| crystal | case | method | remark | result |
|---|---|---|---|---|
| gaseous AuCl | name: gold monochloride | binary-encounter-Bethe (BEB) theory on G0W0 levels//ωB97X-D3(BJ) | not checked against measurements | peak electron-impact total ionization cross section (TICS) 10.3 Å²; electron energy E_max at peak ionization cross section 72 eV |
| gaseous AlF3(NCMe) | name: (acetonitrile)trifluoroaluminium | binary-encounter-Bethe (BEB) theory on Hartree-Fock orbitals with an ωB97M-V threshold | this method missed its lab check; its ionization threshold is unsure | peak electron-impact total ionization cross section (TICS) 10.1 Å² |
| gaseous S(OH)(OEt) | name: ethoxo(hydroxo)sulfur | binary-encounter-Bethe (BEB) theory on G0W0 levels//ωB97X-D3(BJ) | this method missed its lab check | peak electron-impact total ionization cross section (TICS) 13.0 Å² |
| gaseous GeCl3Br | name: bromotrichlorogermane | binary-encounter-Bethe (BEB) theory on Hartree-Fock orbitals with an ωB97M-V threshold | this method missed its lab check | peak electron-impact total ionization cross section (TICS) 15.2 Å² |
| gaseous In(allyl)Me2 | name: (allyl)dimethylindium | binary-encounter-Bethe (BEB) theory on Hartree-Fock orbitals with an ωB97M-V threshold | this method missed its lab check | peak electron-impact total ionization cross section (TICS) 17.7 Å² |
| gaseous BiBr2 | name: bismuth dibromide | binary-encounter-Bethe (BEB) theory on G0W0 levels//ωB97X-D3(BJ) | this method missed its lab check | peak electron-impact total ionization cross section (TICS) 14.1 Å² |
| gaseous SiCl2(AsH3) | name: (arsine)dichlorosilicon | binary-encounter-Bethe (BEB) theory on G0W0 levels//ωB97X-D3(BJ) | this method missed its lab check | peak electron-impact total ionization cross section (TICS) 16.3 Å² |
| gaseous SiCl3(StBu) | name: (tert-butanethiolato)trichlorosilane | binary-encounter-Bethe (BEB) theory on Hartree-Fock orbitals with an ωB97M-V threshold | this method missed its lab check | peak electron-impact total ionization cross section (TICS) 24.8 Å² |